Computed values

RPBE run on aluminum arsenide [F-43m], tensile axis ∥ [100], all other σ_ij = 0 finished: true stress in tension at 1% strain = 0.74 GPa, true stress in tension at 2.5% strain = 1.90 GPa, true stress in tension at 5% strain = 3.94 GPa, true stress in tension at 7.5% strain = 6.05 GPa, true stress in tension at 10% strain = 8.24 GPa, true stress in tension at 12.5% strain = 10.4 GPa
DFT (PBEsol) run on aluminum nitride [P6₃mc], periodically ordered alloy containing 1 Cd_Al per 8 Al lattice sites, wurtzite phase, neutral Al₇CdN₈ cell with P3m1 symmetry, under uniaxial tensile stress in the [0001] direction (remark: past the peak, where the crystal may have given way) finished: true stress in tension at 14.7% strain = 32.2 GPa
RPBE run on GaN [P63mc], wurtzite structure, in tension along [2-1-10], other stresses relaxed finished: true stress in tension at 1% strain = 2.62 GPa, true stress in tension at 2.5% strain = 6.29 GPa, true stress in tension at 5% strain = 11.9 GPa, true stress in tension at 7.5% strain = 16.9 GPa, true stress in tension at 10% strain = 21.1 GPa, true stress in tension at 12.5% strain = 24.6 GPa
RPBE run on molybdenum disilicide [I4/mmm], C11b structure, [100] tension at a constant hydrostatic pressure of 8 GPa, other stress components relaxed, stress and strain relative to the hydrostatic state finished: true stress in tension at 1% strain = 3.73 GPa, true stress in tension at 2.5% strain = 9.02 GPa, true stress in tension at 5% strain = 17.1 GPa, true stress in tension at 7.5% strain = 24.1 GPa, true stress in tension at 10% strain = 30.0 GPa, true stress in tension at 12.5% strain = 34.9 GPa
RPBE run on tantalum metal [Im-3m], tensile axis ∥ [221], all other σ_ij = 0 (remark: past the first instability in r2SCAN) finished: true stress in tension at 22.5% strain = 21.9 GPa, true stress in tension at 25% strain = 23.2 GPa, true stress in tension at 27.5% strain = 24.1 GPa, true stress in tension at 30% strain = 24.3 GPa, true stress in tension at 32.5% strain = 23.9 GPa, true stress in tension at 35% strain = 22.7 GPa
RPBE run on CoSi2 [Fm-3m], fluorite-type structure, under a constant hydrostatic pressure of 4 GPa, in tension along [100], other stresses relaxed, stress and strain counted from the hydrostatic state (remark: past the first instability in r2SCAN) finished: true stress in tension at 15% strain = 13.9 GPa, true stress in tension at 17.5% strain = 15.7 GPa, true stress in tension at 20% strain = 17.9 GPa, true stress in tension at 22.5% strain = 20.6 GPa, true stress in tension at 25% strain = 23.2 GPa, true stress in tension at 27.5% strain = 25.7 GPa
RPBE run on copper [Fm-3m], tensile axis ∥ [210], all other σ_ij = 0 finished: true stress in tension at 1% strain = 0.95 GPa, true stress in tension at 2.5% strain = 2.34 GPa, true stress in tension at 5% strain = 4.17 GPa, true stress in tension at 6.2% strain = 4.69 GPa, true stress in tension at 7.5% strain = 4.94 GPa, true stress in tension at 8.8% strain = 4.89 GPa
DFT (r2SCAN) run on nickel monoaluminide [Pm-3m], [100] tensile test at a constant confining pressure of 4 GPa, other stresses relaxed, stress and strain measured from the hydrostatically compressed state finished: true stress in tension at 30% strain = 21.2 GPa, true stress in tension at 32.5% strain = 24.9 GPa, true stress in tension at 35% strain = 28.7 GPa, true stress in tension at 37.5% strain = 32.3 GPa
DFT (PBEsol) run on magnesia [Fm-3m], tensile axis ∥ [110], all other σ_ij = 0 finished: true stress in tension at 15% strain = 28.0 GPa
DFT (PBEsol) run on ruthenium metal [P6₃/mmc], tensile axis ∥ [10-10], all other σ_ij = 0 finished: true stress in tension at 1% strain = 5.11 GPa, true stress in tension at 2.5% strain = 12.2 GPa, true stress in tension at 5% strain = 22.5 GPa, true stress in tension at 7.5% strain = 30.6 GPa, true stress in tension at 10% strain = 36.6 GPa, true stress in tension at 12.5% strain = 40.7 GPa
DFT (r2SCAN) run on Al [Fm-3m], under a constant hydrostatic tension of 2 GPa, in tension along [100], other stresses relaxed, stress and strain counted from the hydrostatic state finished: true stress in tension at 15% strain = 9.97 GPa, true stress in tension at 17.5% strain = 10.8 GPa
RPBE run on silicon dioxide [P3₁21], trigonal α-quartz lattice, 1D strain along the (0001) plane normal, transverse lattice vectors frozen finished: true stress in tension at 1.2% strain = 1.07 GPa, true stress in tension at 3% strain = 3.18 GPa, true stress in tension at 3.8% strain = 4.61 GPa, true stress in tension at 4.5% strain = 6.04 GPa, true stress in tension at 6% strain = 8.83 GPa, true stress in tension at 9% strain = 14.3 GPa